Calculated properties

## C-on-O substitutional defect near the amorphous Al<sub>2</sub>O<sub>3</sub>/amorphous InGa<sub>3</sub>Zn<sub>2</sub>O<sub>8</sub> heterointerface, in the amorphous InGa<sub>3</sub>Zn<sub>2</sub>O<sub>8</sub>, 1.8 Å away from interface 1
HISS results
remark: one site in one model; shallow levels aren't counted; includes a wider rearrangement of the stack; its depth differs with its charge
charge state stable throughout the band gap of amorphous InGa<sub>3</sub>Zn<sub>2</sub>O<sub>8</sub>: 6 e

## OH-terminated α-cristobalite SiO<sub>2</sub>(101) with 4.9 OH nm⁻² as single silanols, reaction O-InMe(dmp)* + H2O → O-In(OH)(dmp)* + CH4 (co-reactant's ligand exchange; following O-H* + InMe2(dmp) → O-InMe(dmp)* + CH4; the grafted In is bonded to one O of the surface; dmp = 3-dimethylaminopropyl), slab area 1.63 nm² per cell
HSE06-D3(BJ)//r2SCAN+rVV10 results
remark: r2SCAN+rVV10 missed its lab check on barriers
reaction barrier with respect to the adsorbed initial state: 1.39 eV
relative energy of the TS (separated reactants = 0): 0.67 eV
back-reaction barrier from the surface-bound products: 1.52 eV

## antipolar orthorhombic (Pbca) HfO2 with Gd on 6.25% of the cation sites and compensating vacancies on 1.56% of the O sites, clamped to the polar phase's (001) plane at 0% biaxial strain, in its own lowest orientation, one quasi-random Hf30Gd2O63 cell
r2SCAN meta-GGA results
remark: not checked against measurements
ΔE relative to the polar Pca2_1 film: -12.8 meV per formula unit

## partially Br-exchanged AlN(10-10) (2.2 OH per nm² replaced by Br), originally with one OH on each top Al and one H on each top N, reaction OH(surface) + 1/2 Br2(g) → Br(surface) + 1/2 O2(g) + 1/2 H2(g), 0.93 nm^2 surface supercell
rev-vdW-DF2//r2SCAN+rVV10 results
remark: not checked against measurements; the starting surface has a lower form
avg. reaction energy, zero to current coverage: 1.87 eV

## Si dangling bond backed by O_2Ge in the interface region of SiO<sub>2</sub> on the Ge(001) substrate, 1.1 Å into the amorphous SiO2 from interface 2, total charge 0, reaction: Si• + NH3 → Si-NH2 + H
LC-ωPBE results
remark: one path at one site in one model; the bonds that change differ from those named; the released atom ends up bonded, not free; an end point may not be fully relaxed; more than one step, with one saddle converged; not checked against measurements
apparent activation energy relative to the separated neutral dangling bond and gas-phase NH<sub>3</sub>: 0.50 eV

## gas-phase reaction AlMeCl2(PH3) → AlMeCl2 + PH3
a collision-limit estimate on CCSD(T)//PBE0-D3(BJ) results
remark: not checked against measurements
upper-bound log10 k(p→∞) at 200 °C, with k in s⁻¹: 11.1
upper-bound log10 k(p→∞) at 300 °C, with k in s⁻¹: 12.2
upper-bound log10 k(p→∞) at 400 °C, with k in s⁻¹: 13.0

## non-crystalline Ga-Zn oxide of metal composition Ga:Zn = 1:2, O atom (bonded to 2 Ga and 1 Zn at 1.84 to 1.95 Å) (the higher in coupling of 2 such), quenched sample no. 4, free of defects
r2SCAN with semicore states results
remark: such values missed their lab check; a learned potential made the glass
C_Q (e²qQ/h) of ¹⁷O: 6.30 MHz

## amorphous In-Ga-Zn-O (In:Ga:Zn = 1:2:1), In atom (neighbours O at 2.13, 2.15, 2.22, 2.36 and 2.64 Å; H at 1.70 Å; nearest metal Zn at 2.87 Å; 1.7 Å from the defect) at interstitial H (charge -1; as H on metal; nearest metals In at 1.7 Å, Ga at 2.5 Å, Ga at 3.1 Å, Ga at 3.1 Å and In at 3.2 Å)
HSE06 on r2SCAN geometries results
remark: such values missed their lab check, which had only other elements; a learned potential made the glass; usually not the lowest form at this charge
quadrupole coupling constant C_Q of ¹¹⁵In: -505 MHz
η (EFG): 0.56